DFT results

At the DFT-r2SCAN level, coesite (silica) [C2/c] shows a minimum first-shell distance around Si of 1.599 angstrom and a maximum first-shell bond length around silicon of 1.625 angstrom.
At the optB86b-vdW level, Au2MnF6 [C2/m] shows a density of electronic states g(E) within roughly 0.2 eV on either side of the Fermi level of 0.152 states/eV per atom, a spin polarization around the Fermi energy of 64.36 % and a largest on-site spin moment of 2.908 Bohr magnetons.
According to r2SCAN+D3(BJ), 1T-tantalum disulfide [P-3m1] (ε_[11-20] = -1%, uniaxial) has a mean lateral strain ε_lat of 0.210 %.
At the PBEsol+DMFT level, Ca2RuO4 (dicalcium ruthenate) [Cmce] (under 8 GPa pressure) shows a largest lasting magnetic moment of any d shell in the paramagnetic regime of 1.089 Bohr magnetons, a largest instantaneous d-shell magnetic moment of 1.798 Bohr magnetons and a ratio of the quasiparticle effective mass to the band mass of 2.645.
At the AM05 level, InBr (indium(I) bromide) [Cmcm] ((010) biaxial strain, ε = -4.5%) shows a wavenumber of the lowest-lying optical phonon at the Brillouin zone centre (negative if imaginary) of 27.41 cm^-1.
According to BLYP, Pb2Ge3C [P3m1] (remark: doubtful: it includes the strain energy of another functional's geometry) has a formation energy of 0.5 eV/atom.
At the PET-MAD-S 1.6 (machine-learned potential) level, ZrPd2Ga [P63/mmc] shows a formation energy of -0.8 eV/atom.
At the HSE06+D3(BJ) level, Hf2Zr2S5Te3 [Pm] (ε_[001] = -3.6%, uniaxial) shows a calculated band gap Eg of 0.0 eV.
According to DFT-PBEsol, Na2CdSnSSe3 [Cm] has a formation energy of -0.7 eV/atom.
At the DFT-PBEsol level, HgZn3S2Se2 [Pmm2] shows a wavenumber of the lowest-lying optical phonon at the Brillouin zone centre (negative if imaginary) of 28.48 cm^-1.
At the DFT-PBEsol level, ordered Rb0.8Cs0.2I [Immm] shows a direction-averaged hole mass mh (harmonic mean) of 1.075 m₀, a shear modulus (VRH average) of 5.05 GPa, an isotropic Young's modulus in the Voigt–Reuss–Hill (VRH) scheme of 13.11 GPa, a ν_VRH of 0.297 and a longitudinal wave velocity of the polycrystalline aggregate of 2.182 km/s.
At the LDA (VWN) level, the Cr-Zn compound CrZn12 [Im-3] (remark: not the ground state) shows a net magnetization of 0.2 μ_B/atom.
At the DFT-r2SCAN level, Ca3LaSe4 (calcium lanthanum selenide) [Cmmm] shows a density of electronic states g(E) within roughly 0.2 eV on either side of the Fermi level of 0.275 states/eV per atom.
At the DFT-HSE06 level, Cs3RbNa2BiAs [P3m1] shows a calculated smallest valence-to-conduction band gap at the same k-point of 0.549 eV.
According to r2SCAN+D3(BJ), SnZnO2 (tin zinc oxide) [P21/m] (under 10 GPa pressure) has a maximum first-shell bond length around tin of 2.220 angstrom and a volume strain εV of -11.83 %.
At the DFT-PBEsol level, Ag2MgSiS4 [Pmn21] (fixed Ag2CdSiS4 cell) shows a direction-averaged hole mass mh (harmonic mean) of 1.004 m₀.